We ran r²SCAN+rVV10 on amorphous Hf90Ge5Te5 oxide (remark: a learned potential made the glass) and found that its Cahill minimum lattice thermal conductivity at room temperature is 0.90 W m⁻¹ K⁻¹, its high-T Cahill-Watson-Pohl minimum thermal conductivity is 0.99 W m⁻¹ K⁻¹, its longitudinal sound velocity is 4.57 km/s and its shear wave velocity is 2.46 km/s.
We ran r²SCAN+rVV10 on amorphous In0.59Hf0.24Si0.17O1.705 (remark: a learned potential made the glass) and found that its material density is 6.68 g/cm^3.
We ran r²SCAN+rVV10 on amorphous Zr0.49Hf0.28Ta0.23O2.115 (remark: a learned potential made the glass) and found that its harmonic cV at 100 K is 0.137 kJ/(kg K), its harmonic cV at 150 K is 0.210 kJ/(kg K), its harmonic cV at 200 K is 0.268 kJ/(kg K), its harmonic cV at 250 K is 0.311 kJ/(kg K), its harmonic cV at room temperature is 0.343 kJ/(kg K) and its harmonic cV at 400 K is 0.383 kJ/(kg K).
When Ni0.68W0.05Si0.27 glass is calculated with DFT (r2SCAN) (remark: a learned potential made the glass), the material density is 8.437 g/cm^3, the mean coordination number is 11.867, the average distance between bonded atoms is 2.487 Å and the energy of formation ΔEf is -0.310 eV atom⁻¹.
When amorphous C82H18 at 2.378 g/cm³ is calculated with r²SCAN+rVV10 (remark: a learned potential made the glass), the harmonic cV at 500 K is 1.38 kJ/(kg K) and the harmonic cV at 600 K is 1.58 kJ/(kg K).
When amorphous Al79Ti21 oxide is calculated with r²SCAN+rVV10 (remark: a learned potential made the glass; this method failed its lab check; its conductivities tend to be low), the Allen–Feldman (AF) thermal conductivity at room temperature is 1.45 W m⁻¹ K⁻¹ and the thermal diffusivity κ/(ρc) at room temperature is 0.570 mm²/s.
When amorphous Si0.73B0.27O1.865 is calculated with r²SCAN+rVV10 (remark: a learned potential made the glass), the material density is 2.086 g/cm^3, the Young's modulus is 47.369 GPa, the average cation coordination is 3.718, the average distance between bonded atoms is 1.565 Å and the energy of formation ΔEf is -2.851 eV atom⁻¹.
We ran r²SCAN+rVV10 on amorphous B-H-N (31 at.% H and 8 at.% N, balance B, ρ = 1.175 g/cm³) (remark: a learned potential made the glass) and found that its P is -0.5 GPa.
We ran r²SCAN+rVV10 on amorphous Ge0.05Te0.45S0.5 (remark: a learned potential made the glass) and found that its harmonic cV at 500 K is 0.315 kJ/(kg K) and its harmonic cV at 600 K is 0.317 kJ/(kg K).
We ran r²SCAN+rVV10 on amorphous Hf56Al44 oxide (remark: a learned potential made the glass; this method failed its lab check; its conductivities tend to be low) and found that its Allen–Feldman (AF) thermal conductivity at room temperature is 0.904 W m⁻¹ K⁻¹ and its thermal diffusivity κ/(ρc) at room temperature is 0.351 mm²/s.
We ran DFT (r2SCAN) on Zr0.36Cu0.29Y0.24B0.11 glass (remark: a learned potential made the glass) and found that its material density is 6.122 g/cm^3, its mean coordination number is 11.693, its average distance between bonded atoms is 3.022 Å and its energy of formation ΔEf is -0.075 eV atom⁻¹.
We ran r²SCAN+rVV10 on amorphous Ta0.64La0.36O2.14 (remark: a learned potential made the glass) and found that its optical relative permittivity ε_opt is 4.07 and its static dielectric constant is 20.8.